First-principles data

Formula	Case	Method	Remark	Result
amorphous SiO₂ surface at a coverage of 4.1 OH per nm²	Cl atom (bonded to Nb; Cl-Nb 2.26 Å) of intact adsorbed NbCl5, coverage = 0.69/nm2	PBEsol ΔSCF on r²SCAN+rVV10 geometries	not checked against measurements; one small patch, and a learned potential made the glass; the surface is metastable, as it has a lower form	EB(Cl 2p3/2) minus mean EB of the 5 Cl bonded to Nb in gaseous NbCl₅ -0.84 eV
β-Si₃N₄(0001) surface with 6.0 NH₂/nm² and 6.0 NH/nm²	reaction Ta-N-H* + Si2Cl6 → Ta-N-Si(SiCl3)Cl2* + HCl (next cycle's ligand exchange; following N-H* + TaCl5 → N-TaCl4* + HCl and then N-TaCl4* + NH3 → N-TaCl3(NH2)* + HCl and then N-TaCl3(NH2)* + NH3 → N-TaCl2(NH2)2* + HCl and then N-TaCl2(NH2)2* + NH3 → N-TaCl(NH2)3* + HCl and then N-TaCl(NH2)3* + NH3 → N-Ta(NH2)4* + HCl; the grafted Ta is bonded to one NH of the surface; SiCl3 = trichlorosilyl), in-plane supercell area of 1.50 nm²	transition-state theory on rev-vdW-DF2//r²SCAN+rVV10	r2SCAN+rVV10 missed its lab check on barriers; a higher saddle may lie on the way	common logarithm of the reaction rate in s⁻¹ per open site under 1 Torr of reactant gas at 300 °C 1.6; common logarithm of the reaction rate in s⁻¹ per open site under 1 Torr of reactant gas at 400 °C 1.3; log10(kf/s⁻¹) at 100 °C starting from the adsorbed pre-reaction complex -1.5; log10(kf/s⁻¹) at 200 °C starting from the adsorbed pre-reaction complex 1.6; log10(kf/s⁻¹) at 300 °C starting from the adsorbed pre-reaction complex 3.6; log10(kf/s⁻¹) at 400 °C starting from the adsorbed pre-reaction complex 5.0
hydroxylated rutile SnO2(110), with 4.7 terminal OH and 4.7 bridging OH per nm²	N atom (in C4H12N2Sn; bonded to 2 C and Sn; accepting an H bond from O) of the adsorbed product of the step O-H* + O-Sn(NMe2)3* → (O)2Sn(NMe2)2* + HNMe2 (earlier: Sn(NMe2)4 binds at O-H and loses NMe2 as HNMe2), coverage 0.78 per nm²	PBEsol ΔSCF on r²SCAN+rVV10 geometries	its lab check passed, but had no case like this; the product may have lower forms	BE(N 1s) relative to E_vac of the surface prior to adsorption (single-line experimental calibration) 404.24 eV
amorphous Ga-Zn oxide (Ga:Zn = 5:1)	Ga atom (with a share of the trapped electrons; neighbours O at 1.86, 1.88 and 1.90 Å; nearest metal Ga at 2.43 Å; 1.55 Å from the defect) at an O vacancy holding one H (charge -1; as H on metal; the missing O was bonded to 3 Ga; nearest metals Ga at 1.5 Å, Ga at 1.5 Å, Ga at 1.8 Å, Ga at 3.3 Å and Ga at 3.5 Å)	r²SCAN ΔSCF	not checked against measurements; a learned potential made the glass; metals trap two of the electrons; without the cell's charged background, about 0.2 eV higher per unit of positive charge	Ga 2p binding energy relative to the average for gallium in the defect-free film -0.31 eV